DFT results

PET-OMat-S (machine-learned potential) run on Fe3Co2Pt4Ni3 (#10) finished: V/N = 13 Å³/atom
PBEsol run on TaCoSi (R-3m) finished: bulk modulus B0 = 196 GPa